| Formula | System | Functional | Remark | Initial-state O 1s binding-energy shift (relative to its element's mean in the defect-free film) [eV] | Initial-state O 1s binding-energy shift (relative to the same atom without the defect) [eV] |
|---|---|---|---|---|---|
| a-InGaZnO4 (cooling rate 270 K/ps) | O atom (bonded to 1 In, 1 Ga and 2 Zn; 3.67 Å from the defect) at an O vacancy (charge 0; the missing O was bonded to 2 In and 1 Ga; nearest metals Ga at 1.6 Å, In at 1.7 Å, In at 2.5 Å, In at 3.5 Å and In at 3.5 Å) | r²SCAN | not checked against measurements; a learned potential made the glass; with the core hole its sign may differ | 0.54 | -0.10 |